KLiFe2Cl8 (space group C2/m)
functional: r²SCAN+U+rVV10 shifted to the HSE06 gap
direct absorption edge (α = 1 μm⁻¹): 3.62 eV
calculated E_onset − Eg: 0.08 eV
direct absorption edge (α = 10 μm⁻¹): 3.83 eV
absorption coefficient at 589 nm from direct transitions: 0.00 per μm
ideal solar cell efficiency for a 0.5 μm thick absorber with direct absorption only: 0.8 %

K2Sn2Si2O7 (space group P-3m1)
functional: r²SCAN shifted to the HSE06 gap
direct absorption edge (α = 1 μm⁻¹): 4.09 eV
calculated E_onset − Eg: 0.82 eV
direct absorption edge (α = 10 μm⁻¹): 4.14 eV
absorption coefficient at 589 nm from direct transitions: 0.00 per μm
ideal solar cell efficiency for a 0.5 μm thick absorber with direct absorption only: 0.0 %

CsScBr4 (cesium scandium bromide) (space group C2/c)
functional: r²SCAN+rVV10 shifted to the HSE06 gap
direct absorption edge (α = 1 μm⁻¹): 4.33 eV
calculated E_onset − Eg: 0.09 eV
direct absorption edge (α = 10 μm⁻¹): 4.55 eV
absorption coefficient at 589 nm from direct transitions: 0.00 per μm
ideal solar cell efficiency for a 0.5 μm thick absorber with direct absorption only: 0.0 %

Na2YbWO4(PO4) (space group Ibca)
functional: r²SCAN shifted to the HSE06 gap
direct absorption edge (α = 1 μm⁻¹): 5.02 eV
calculated E_onset − Eg: 0.02 eV
direct absorption edge (α = 10 μm⁻¹): 9.49 eV
absorption coefficient at 589 nm from direct transitions: 0.00 per μm
ideal solar cell efficiency for a 0.5 μm thick absorber with direct absorption only: 0.0 %

Ba2CoF6 (barium cobalt fluoride) (space group P-1)
functional: r²SCAN+U shifted to the HSE06 gap
direct absorption edge (α = 1 μm⁻¹): 6.36 eV
calculated E_onset − Eg: 1.30 eV
direct absorption edge (α = 10 μm⁻¹): 6.97 eV
absorption coefficient at 589 nm from direct transitions: 0.00 per μm
ideal solar cell efficiency for a 0.5 μm thick absorber with direct absorption only: 0.0 %

Ba2H3Br (space group P-3m1)
functional: r²SCAN shifted to the HSE06 gap
direct absorption edge (α = 1 μm⁻¹): 3.52 eV
calculated E_onset − Eg: 0.42 eV
direct absorption edge (α = 10 μm⁻¹): 3.81 eV
absorption coefficient at 589 nm from direct transitions: 0.00 per μm
ideal solar cell efficiency for a 0.5 μm thick absorber with direct absorption only: 1.1 %

AgZn3GaS5 (silver zinc gallium sulfide) (space group P1)
functional: r²SCAN shifted to the HSE06 gap
direct absorption edge (α = 1 μm⁻¹): 2.94 eV
calculated E_onset − Eg: 0.08 eV
direct absorption edge (α = 10 μm⁻¹): 4.15 eV
absorption coefficient at 589 nm from direct transitions: 0.00 per μm
ideal solar cell efficiency for a 0.5 μm thick absorber with direct absorption only: 5.2 %

Y2O2(O2) (space group C2/m)
functional: r²SCAN shifted to the HSE06 gap
direct absorption edge (α = 1 μm⁻¹): 5.93 eV
calculated E_onset − Eg: 0.19 eV
direct absorption edge (α = 10 μm⁻¹): 6.10 eV
absorption coefficient at 589 nm from direct transitions: 0.00 per μm
ideal solar cell efficiency for a 0.5 μm thick absorber with direct absorption only: 0.0 %